Simulation summary

When vanadium(III) fluoride (VF3) (R-3c) (transition: either) is calculated with HSE06 fit to orders, Monte Carlo, the magnetic ordering temperature from HSE06 energy mapping is 18 K.